First-principles data

Formula, Symmetry, Functional, Remark, Result
alpha-Cr₂O₃, -, r2SCAN+U, -, zz component of the Cr electric-field-gradient tensor in its principal axis system -0.007 ×10²¹ V/m²; Cr quadrupolar asymmetry parameter ηQ 0.00; magnitude of the Cr quadrupole coupling constant 0.027 MHz; highest Cr NQR frequency 0.013 MHz; zz component of the O electric-field-gradient tensor in its principal axis system -4.00 ×10²¹ V/m²; O quadrupolar asymmetry parameter ηQ 0.36
Sr2PtAgAl4, Amm2, r2SCAN, -, resistivity–mean free path product along the worst axis 20.5 ×10⁻¹⁶ Ω m²
At1 Cd2 K1 O6, "R3, rhombohedral", r2SCAN, -, average electron effective mass 0.39 m0
BaSn5, Immm, r2SCAN, -, elastic modulus c44 22.6 GPa; elastic modulus c55 27.7 GPa; elastic modulus c66 23.4 GPa
Ca4 P1, "Pm3̄m, cubic", r2SCAN+rVV10, -, interband imaginary permittivity ε″ at 0.5 eV 29; interband imaginary permittivity ε″ at 0.75 eV 28; interband imaginary permittivity ε″ at 1 eV 22; interband imaginary permittivity ε″ at 1.25 eV 16; interband imaginary permittivity ε″ at 1.5 eV 13; interband imaginary permittivity ε″ at 2 eV 5.7
K2Li2ThTe4, C2/m, r2SCAN+rVV10, -, hole effective mass along b 0.69 m0; effective mass of holes at an angle of 20° to [101̄] 1.1 m0; effective mass of holes at an angle of 19° to [101] 1.9 m0
As2 Sb1 Te1 Y4, "P2/m, monoclinic", r2SCAN+rVV10, -, interband imaginary permittivity ε″ at 3 eV 10; interband imaginary permittivity ε″ at 5 eV 9.7
La2Pr2O4Se3, Amm2, r2SCAN shifted to the HSE06 gap, 4f levels left out, theoretical absorption onset energy minus bandgap 0.13 eV; direct absorption onset at α = 10 μm⁻¹ 2.46 eV; α_direct at λ = 589 nm 0.00 per μm; ideal PCE at 0.5 μm absorber thickness (direct transitions only) 14.4 %
Co6 Mo1 Nb1, "P6̄m2, hexagonal", r2SCAN, -, Nb 4d contribution to N(EF) in states per eV per Nb atom 0.12; Mo 4d contribution to N(EF) in states per eV per Mo atom 0.26; Co 3d contribution to N(EF) in states per eV per Co atom 0.38
Ce2 Ge1 Ir4 Si3, "P4̄m2, tetragonal", r2SCAN, -, DOS at the Fermi level 0.65 per eV per atom
Co1 Ge4 Ir3 La2, "P4̄m2, tetragonal", r2SCAN, -, zz component of the La electric-field-gradient tensor in its principal axis system 4.29 ×10²¹ V/m²; La quadrupolar asymmetry parameter ηQ 0.55; magnitude of the La quadrupole coupling constant 21.4 MHz; highest La NQR frequency 4.44 MHz; zz component of the Co electric-field-gradient tensor in its principal axis system -1.98 ×10²¹ V/m²; Co quadrupolar asymmetry parameter ηQ 0.00
Er1 Ni1 Si2, "Cmcm, orthorhombic", r2SCAN, -, elastic modulus c11 202 GPa; elastic modulus c12 100 GPa; elastic modulus c13 72.4 GPa; elastic modulus c22 215 GPa; elastic modulus c23 119 GPa; elastic modulus c33 235 GPa
C₁₃H₁₂N₄O₇, "P1̄, triclinic", r2SCAN+rVV10, -, mean atoms-in-molecules (AIM) basin volume for C 9.1 Å^3; mean atoms-in-molecules (AIM) basin volume for H 5.0 Å^3; mean atoms-in-molecules (AIM) basin volume for O 16.2 Å^3; mean atoms-in-molecules (AIM) basin volume for N 10.5 Å^3
Cs3 F6 K2 Rb1, "C2/m, monoclinic", r2SCAN, -, electron effective mass along [100] 0.44 m0; effective electron mass in the b direction 0.44 m0; me* (⊥ ab) 0.51 m0
Ca1 Mg2 Np1 O6, "R3, rhombohedral", r2SCAN shifted to the HSE06 gap, -, direct absorption onset at α = 1 μm⁻¹ 4.18 eV; theoretical absorption onset energy minus bandgap 0.07 eV; direct absorption onset at α = 10 μm⁻¹ 5.07 eV; α_direct at λ = 589 nm 0.00 per μm; ideal PCE at 0.5 μm absorber thickness (direct transitions only) 0.0 %
ScPt2Si3, C2/m, r2SCAN, -, mean atoms-in-molecules (AIM) basin volume for Sc 10.5 Å^3; mean atoms-in-molecules (AIM) basin volume for Pt 23.3 Å^3; mean atoms-in-molecules (AIM) basin volume for Si 12.8 Å^3
Bi4 S7 Sr1, "Cm, monoclinic", r2SCAN+rVV10, -, mean Bader effective charge QB of Sr 1.52 e; mean Bader effective charge QB of Bi 1.37 e; mean Bader effective charge QB of S -1.00 e
TiSbS2, R-3m, r2SCAN, -, ΔEf -1.02 eV/atom
Br1 Li1 O3, "P2₁, monoclinic", r2SCAN+rVV10 shifted to the HSE06 gap, -, refractive index n for 589 nm light polarised almost normal to the a–b plane 1.56; b-axis refractive index at 589 nm 1.77; real part of the refractive index at 589 nm with the electric field 9° off the a axis 1.81
C₁₂H₁₄N₂O₆P₂Zn, "P1̄, triclinic", r2SCAN+rVV10, -, E_hull 140 meV per atom; E_coh per atom 4.92 eV/atom; mass density 1.96 g/cm3
CuInBr4, P-42c, HSE06, -, theoretical band gap 2.57 eV
Ir1 O3 Sr1, "R3̄c, rhombohedral", r2SCAN, -, resistivity–mean free path product along the worst axis 29.3 ×10⁻¹⁶ Ω m²; degree of spin polarization of the current -99 %
Co1 Rh1 Zr2, "Pmc2₁, orthorhombic", r2SCAN, -, "plasma frequency ωp 2.15 eV; root-mean-square Fermi velocity 2.64 ×10⁵ m/s; figure of merit ρ0λ 30.6 ×10⁻¹⁶ Ω m²; ωp,min 2.03 eV; maximum plasma energy ħω_p 2.34 eV; resistivity–mean free path product along the best axis 27.1 ×10⁻¹⁶ Ω m²"
B4 Mg1 Rh4, "P4₂/nmc, tetragonal", r2SCAN, -, L* 77; a* value 0.00; color parameter b* 2; colour coordinate C* (CIELAB) 2